DFT results

ScHfCoZn (P4mm)
functional: PBEsol+DMFT
maximum long-time d-shell magnetic moment in the paramagnetic phase: 0.417 μ_B
maximum equal-time d-shell moment: 1.474 μ_B
quasiparticle mass renormalization: 1.350

(001)-oriented HfGe surface (Cmcm, no. 63), 9.6-Å-thick slab
functional: HSE
density of states N(E) averaged over approximately E_F ± 0.2 eV: 0.195 states/eV per atom

Al₉Mn₂Ba (P6/mmm, no. 191), Sn at the Al position (2-fold site), x_Sn = 11.1%
functional: PBEsol+DMFT
maximum long-time d-shell magnetic moment in the paramagnetic phase: 0.965 μ_B
maximum equal-time d-shell moment: 2.046 μ_B

Re₄YSi₂ (P4₂/mnm, no. 136), Ga at the Si position, 1 in every 8 substituted
functional: rev-vdW-DF2
density of states N(E) averaged over approximately E_F ± 0.4 eV: 0.471 states/eV per atom

In2Sb2S3Te3 (Pm), sheet, 1 layer
functional: MGGAC
remark: doubtful
workfunction: 5.51 eV

SnSrO₃ (Imma, no. 74), P at the O position (4-fold site), x_P = 2.78%
functional: r²SCAN
net spin magnetic moment per cell: 1 μ_B
maximum spin magnetic moment on a single atom: 0.482 μ_B

Rb8SeSTe2 (P2/m)
functional: AM05
remark: doubtful: it includes the strain energy of another functional's geometry
energy relative to the composition-weighted average of Rb₄SeTe and Rb₄STe in their R-3m forms: 0.597 meV/atom

ZnPd₆W (P4/mmm, no. 123), neutral Zn monovacancy, periodic cell with 32 atoms
functional: r²SCAN
density of states N(E) averaged over approximately E_F ± 0.4 eV: 0.468 states/eV per atom

(110)-oriented FeMn₂ surface (C2/m, no. 12), 11.7-Å-thick slab
functional: GGA-PBEsol
remark: doubtful
net magnetic moment μ: 0.13 μ_B/atom

InAlO3 (R3c)
functional: r²SCAN
lattice constant a: 5.141 angstrom
lattice parameter c: 13.33 angstrom

Sc₄CNO₂ (I4/mmm, no. 139), neutral Sc monovacancy (next to 2 C, 2 N and 2 O), periodic cell with 40 atoms
functional: HSE
density of states N(E) averaged over approximately E_F ± 0.4 eV: 0.110 states/eV per atom

Li2YScSe4 (P2/m), neutral Li-on-Y antisite, 32-atom cell, from the pure elements
functional: HSE
remark: doubtful: it includes the strain energy of another functional's geometry
ΔE_f: 5.82 eV

Fe₂UP₂ (I4/mmm, no. 139)
functional: GGA-PBEsol
density of states N(E) averaged over approximately E_F ± 0.4 eV: 1.477 states/eV per atom
spin polarization near the Fermi level: 13.09 %
maximum spin magnetic moment on a single atom: 0.359 μ_B

(11-20)-oriented VTiC₂ surface (P6₃/mmc, no. 194), 7.4-Å-thick slab
functional: GGA-PBEsol
surface energy γ: 3.37 J m⁻²

(100)-oriented PdRb₂N₂O₄Cl₂ surface (Cmce, no. 64), 7.6-Å-thick slab
functional: PET-OMat-S (machine-learned potential)
surface energy γ: 0.10 J m⁻²

W₃TaS₄Se₄ (Pmm2, no. 25), As at the Se position (next to 3 W), 1 in every 8 substituted
functional: PET-OMat-S (machine-learned potential)
remark: doubtful: it includes the strain energy of another functional's geometry
substitutional energy: 1.21 eV